Computed values

According to r2SCAN, YNiCu (P-6m2) has a ρ × λ (worst axis) of 13.9 ×10⁻¹⁶ Ω m². According to r2SCAN+rVV10, MgBi2 (Cmcm) has a ρ × λ (worst axis) of 19.0 ×10⁻¹⁶ Ω m². At the r2SCAN level, FeNi$_6$Sb (P4/mmm, No. 123) shows a ρ × λ (worst axis) of 51.6 ×10⁻¹⁶ Ω m². According to r2SCAN, YbAgGe (P$\bar{6}$2m, No. 189) has a ρ × λ (worst axis) of 22.5 ×10⁻¹⁶ Ω m² and a spin polarization P of the electric current of 27 %. At the r2SCAN level, YIrAl$_{11}$ (C2/m, No. 12) shows a ρ × λ (worst axis) of 16.8 ×10⁻¹⁶ Ω m². At the r2SCAN level, Nb2Mn (I4/mmm) shows a ρ × λ (worst axis) of 15.9 ×10⁻¹⁶ Ω m². According to r2SCAN, CaPd$_6$Bi$_2$ (P$\bar{3}$m1, No. 164) has a ρ × λ (worst axis) of 18.5 ×10⁻¹⁶ Ω m². According to r2SCAN, Rh$_6$SiB$_3$ (P2$_1$/m, No. 11) has a ρ × λ (worst axis) of 32.4 ×10⁻¹⁶ Ω m². At the r2SCAN level, Ag2Zn (I4/mmm) shows a ρ × λ (worst axis) of 9.26 ×10⁻¹⁶ Ω m². According to r2SCAN, NiIr$_3$Si$_2$ (Pmc2$_1$, No. 26) has a ρ × λ (worst axis) of 28.5 ×10⁻¹⁶ Ω m². According to r2SCAN, LaMg$_5$Ga$_2$ (Immm, No. 71) has a ρ × λ (worst axis) of 22.0 ×10⁻¹⁶ Ω m². At the r2SCAN level, LaMgPt (P$\bar{6}$2m, No. 189) shows a ρ × λ (worst axis) of 23.2 ×10⁻¹⁶ Ω m².